{"formula": "LiPuCl6", "sg": "P-31m", "xc": "r2SCAN+rVV10", "hole mass (in the ab plane) [m_e]": 17, "hole mass (along c) [m_e]": 2.6}
{"formula": "Na3Li5Cl8", "sg": "R-3m", "xc": "r2SCAN", "hole mass (in the ab plane) [m_e]": 2.4, "hole mass (along c) [m_e]": 2.8}
{"formula": "AgPdAuF6", "sg": "P4_2nm", "xc": "r2SCAN", "hole mass (in the ab plane) [m_e]": 5.7, "hole mass (along c) [m_e]": 21}
{"formula": "Ba2ThPoO6", "sg": "R-3", "xc": "r2SCAN", "hole mass (in the ab plane) [m_e]": 0.66, "hole mass (along c) [m_e]": 0.63}
{"formula": "Ce(AsO4)Cl", "sg": "C2/m", "xc": "r2SCAN", "hole mass (along c) [m_e]": 0.66}
{"formula": "SnGeO3", "sg": "P21/c", "xc": "r2SCAN+rVV10", "hole mass (at 11° from c) [m_e]": 0.70, "hole mass (along b) [m_e]": 2.2, "hole mass (at 11° from the normal to the bc plane) [m_e]": 4.8}
{"formula": "C15H14BrNO4", "sg": "P1", "xc": "r2SCAN+rVV10", "hole mass (at 7° from [10−1]) [m_e]": 4.7, "hole mass (at 24° from [101]) [m_e]": 9.0, "hole mass (at 12° from the normal to the ac plane) [m_e]": 12}
{"formula": "Pd2AuBr6", "sg": "C2/m", "xc": "r2SCAN+rVV10", "hole mass (at 10° from the normal to the bc plane) [m_e]": 1.5, "hole mass (along b) [m_e]": 9.2, "hole mass (at 10° from c) [m_e]": 14}
{"formula": "Na2ZnSi3O8", "sg": "P2_1", "xc": "r2SCAN", "hole mass (along b) [m_e]": 1.8, "hole mass (at 19° from c) [m_e]": 26}
{"formula": "MgCd2O3", "sg": "P-3m1", "xc": "r2SCAN", "hole mass (in the ab plane) [m_e]": 1.6, "hole mass (along c) [m_e]": 0.82}
{"formula": "C14H19CrNO2S2", "sg": "P-1", "xc": "r2SCAN+rVV10", "hole mass (at 14° from [1−10]) [m_e]": 25}
{"formula": "Na3LiAg4Cl8", "sg": "R-3m", "xc": "r2SCAN", "hole mass (in the ab plane) [m_e]": 3.6, "hole mass (along c) [m_e]": 2.0}
{"formula": "Na4P4O8N4H4·2H2O", "sg": "C2/c", "xc": "r2SCAN", "hole mass (along b) [m_e]": 28, "hole mass (normal to the bc plane) [m_e]": 32}
{"formula": "GdScBr6", "sg": "C2", "xc": "r2SCAN+rVV10", "hole mass (at 3° from the normal to the ab plane) [m_e]": 0.70, "hole mass (at 3° from a) [m_e]": 3.2, "hole mass (along b) [m_e]": 5.9}
{"formula": "HgZnO2", "sg": "R-3m", "xc": "r2SCAN", "hole mass (in the ab plane) [m_e]": 1.5, "hole mass (along c) [m_e]": 1.0}
{"formula": "Cs3Tl2PuO6", "sg": "C2/m", "xc": "r2SCAN", "hole mass (at 7° from [10−1]) [m_e]": 1.3, "hole mass (along b) [m_e]": 4.7, "hole mass (at 9° from [101]) [m_e]": 4.9}
{"formula": "AgScSe2", "sg": "P-3m1", "xc": "r2SCAN", "hole mass (in the ab plane) [m_e]": 0.33, "hole mass (along c) [m_e]": 0.65}
{"formula": "KCuBr2F", "sg": "P2_1/m", "xc": "r2SCAN+rVV10", "hole mass (along b) [m_e]": 1.1, "hole mass (at 2° from c) [m_e]": 14}
{"formula": "RbSc2Br6", "sg": "C2/m", "xc": "r2SCAN+rVV10", "hole mass (along b) [m_e]": 4.9, "hole mass (at 4° from [10−1]) [m_e]": 15}
{"formula": "AgUSe3", "sg": "R-3", "xc": "r2SCAN+rVV10", "hole mass (in the ab plane) [m_e]": 2.0, "hole mass (along c) [m_e]": 1.3}
{"formula": "PZT 20/80 (Pb5ZrTi4O15)", "sg": "Cmm2", "xc": "r2SCAN", "hole mass (along a) [m_e]": 0.46, "hole mass (along b) [m_e]": 0.50, "hole mass (along c) [m_e]": 1.1}
{"formula": "Cs2KAu3As2", "sg": "R-3m", "xc": "r2SCAN+rVV10", "hole mass (in the ab plane) [m_e]": 1.2, "hole mass (along c) [m_e]": 0.67}
{"formula": "C14H12N2NiO2", "sg": "P2_1/c", "xc": "r2SCAN+rVV10", "hole mass (along b) [m_e]": 25, "hole mass (normal to the ab plane) [m_e]": 36}
{"formula": "C5H12MgN2O9", "sg": "P-1", "xc": "r2SCAN+rVV10", "hole mass (along a) [m_e]": 2.4, "hole mass (at 3° from the normal to the ac plane) [m_e]": 33}
{"formula": "lithium triflate (LiCSO3F3)", "sg": "P2_1/c", "xc": "r2SCAN+rVV10", "hole mass (along c) [m_e]": 6.9, "hole mass (along b) [m_e]": 40}
{"formula": "Rb2Na4Be2O5", "sg": "P42/mnm", "xc": "r2SCAN", "hole mass (in the ab plane) [m_e]": 16, "hole mass (along c) [m_e]": 16}
{"formula": "Mo9O25", "sg": "Pc", "xc": "r2SCAN+U", "hole mass (along a) [m_e]": 0.71, "hole mass (along b) [m_e]": 1.1}
{"formula": "K2AgPu2S6", "sg": "C2/m", "xc": "r2SCAN+rVV10", "hole mass (along b) [m_e]": 0.42, "hole mass (along a) [m_e]": 3.0, "hole mass (normal to the ab plane) [m_e]": 20}
{"formula": "dysprosium formate (Dy(HCO2)3)", "sg": "R3m", "xc": "r2SCAN", "hole mass (in the ab plane) [m_e]": 34, "hole mass (along c) [m_e]": 0.71}
{"formula": "Rb2BaO2", "sg": "P-3m1", "xc": "r2SCAN+rVV10", "hole mass (in the ab plane) [m_e]": 3.5}
{"formula": "strontium pyrovanadate (Sr2V2O7)", "sg": "C2/m", "xc": "r2SCAN", "hole mass (along b) [m_e]": 2.6, "hole mass (at 3° from c) [m_e]": 3.4, "hole mass (at 3° from the normal to the bc plane) [m_e]": 10}
{"formula": "BaCeAgSe2S", "sg": "Cmcm", "xc": "r2SCAN+rVV10", "hole mass (along a) [m_e]": 40}